Computed values

Pca2_1 Hf0.5Zr0.5O2:(La,Si) with 6.25% La and 3.12% Si on the cation sublattice and 1.56% charge-compensating V_O on the O sublattice, stress-free, one quasi-random Zr15Hf14La2SiO63 cell | r2SCAN+rVV10 (remark: not checked against measurements) | tr(ε_∞)/3: 4.78
monoclinic (P21/c) ZrO2 with Y on 6.25% of the cation sites and Nb on 6.25% of the cation sites, stress-free, one quasi-random Zr28Y2Nb2O64 cell | LDA (remark: not checked against measurements) | tr(ε_∞)/3: 5.35
t-phase ZrO2 (P42/nmc) with 3.12% Sr (cation-site basis) and 1.56% compensating O vacancies (O-site basis), clamped to the polar phase's (111) plane at -2% biaxial strain, in its own lowest orientation, one quasi-random Zr31SrO63 cell | PBEsol (remark: not checked against measurements; the tetragonal cell is distorted, and is tetragonal only on average) | tr(ε_∞)/3: 5.44
polar orthorhombic Hf0.5Zr0.5O2 (space group 29) with cation-site Sb at 18.8% and compensating O vacancies on 4.69% of the O sublattice, stress-free, one quasi-random Hf13Zr13Sb6O61 cell | r2SCAN (remark: not checked against measurements) | tr(ε_∞)/3: 5.12
t-phase Hf0.5Zr0.5O2 (P42/nmc) with 6.25% Ba (cation-site basis) and 3.12% compensating O vacancies (O-site basis), clamped to the polar phase's (001) plane at -2% biaxial strain, in its own lowest orientation, one quasi-random Hf15Zr15Ba2O62 cell | r2SCAN+rVV10 (remark: not checked against measurements; the tetragonal cell is distorted, and is tetragonal only on average) | tr(ε_∞)/3: 4.84
t-phase HfO2 (P42/nmc) with 6.25% Cr (cation-site basis) and 1.56% compensating O vacancies (O-site basis), stress-free, one quasi-random Hf30Cr2O63 cell | r2SCAN (remark: not checked against measurements; the tetragonal cell is distorted, and is tetragonal only on average) | tr(ε_∞)/3: 4.68
P21/c monoclinic phase of HfO2 with Sc dopants on 3.12% of cation sites and Ta co-dopants on 3.12%, stress-free, one quasi-random Hf30ScTaO64 cell | r2SCAN+rVV10 (remark: not checked against measurements) | tr(ε_∞)/3: 4.61
t-HfO2 (space group P42/nmc) with 3.12% Si on cation sites and 3.12% uncompensated V_O per O site, stress-free, one quasi-random Hf31SiO62 cell | PBEsol (remark: not checked against measurements; the cell is held, and may deform if free) | tr(ε_∞)/3: 5.51
tetragonal ZrO2 in P42/nmc with Gd at 6.25% and Ge at 3.12% of the cation sites and O vacancies at 1.56% of the O sites for charge neutrality, stress-free, one quasi-random Zr29Gd2GeO63 cell | HSE06 (remark: not checked against measurements) | tr(ε_∞)/3: 4.65
tetragonal (P42/nmc) Hf0.5Zr0.5O2 with Fe on 12.5% of the cation sites and compensating vacancies on 3.12% of the O sites, stress-free, one quasi-random Hf14Zr14Fe4O62 cell | r2SCAN+rVV10 (remark: not checked against measurements; the tetragonal cell is distorted, and is tetragonal only on average) | tr(ε_∞)/3: 5.06
m-HfO2 (space group P21/c) with substitutional Gd at 12.5% and Si at 6.25% of cation sites plus charge-compensating vacancies at 3.12% of O sites, stress-free, one quasi-random Hf26Gd4Si2O62 cell | r2SCAN (remark: not checked against measurements) | tr(ε_∞)/3: 4.30
tetragonal (P42/nmc) ZrO2 with La on 12.5% of the cation sites and compensating vacancies on 3.12% of the O sites, with the dopants filling adjacent cation planes in turn, normal to the polar phase's b axis, stress-free, Zr28La4O62 cell | r2SCAN (remark: not checked against measurements; the tetragonal cell is distorted, and is tetragonal only on average) | tr(ε_∞)/3: 4.96
Ce-alloyed polar Pca2₁ ZrO2 with Ce on 3.12% of cation sites, stress-free, one quasi-random Zr31CeO64 cell | r2SCAN+rVV10 (remark: not checked against measurements) | tr(ε_∞)/3: 5.13
P42/nmc-phase ZrO2 with 3.12% O-site vacancies left uncompensated, clamped to the polar phase's (001) plane at 0% biaxial strain, in its own lowest orientation, Zr32O62 cell | r2SCAN+rVV10 (remark: not checked against measurements) | tr(ε_∞)/3: 5.53
Fe-doped monoclinic HfO2 (P21/c) with Fe on 6.25% of cation sites and charge-compensating vacancies on 1.56% of O sites, stress-free, one quasi-random Hf30Fe2O63 cell | HSE06 (remark: not checked against measurements) | tr(ε_∞)/3: 4.30
t-phase Hf0.5Zr0.5O2 (P42/nmc) with 12.5% Ga (cation-site basis) and 3.12% compensating O vacancies (O-site basis), clamped to the polar phase's (001) plane at 0% biaxial strain, in its own lowest orientation, one quasi-random Hf14Zr14Ga4O62 cell | LDA (remark: not checked against measurements; the tetragonal cell is distorted, and is tetragonal only on average) | tr(ε_∞)/3: 5.18